Crystal  Space group  Case  Theory  Remark  Isotropic hyperfine constant a_iso of lutetium-175 [MHz]  Anisotropic ¹⁷⁵Lu hyperfine constant b (A∥ = a + 2b) [MHz]
HfO2  Pca21  Lu on Hf's site, charge +1, spin 1, about C1 symmetry, nucleus: Lu with 7 O at 2.13 to 2.39 Å, part of the defect, 2.35 Å from the atom with the most spin  PBEsol on HSE06 geometries  a lower, rearranged state exists; the electron may be partly the host's own; the isotropic part lacks core polarization  -7.14  5.16